Simulation summary

We ran PBEsol on MnFe3PdNi5 in Pmm2 and found that its magnetic moment per atom is 1.38 Bohr magnetons per atom.

We ran r2SCAN+SOC on a Br_B center (6-fold site) in Ru2B3 in P6_3/mmc, No. 194 (1-in-24 replacement) and found that its DOS near EF (about ±0.4 eV) is 0.346 states/eV per atom.

When Ca2HfZr3Ir4 in C222, No. 21 is calculated with r2SCAN, the average volume per atom is 22.3 Å3/atom.

When In2Ga2Te3S in Fmm2, No. 42 is calculated with r2SCAN, the average bond length from S to its 2 closest atoms is 2.292 Å.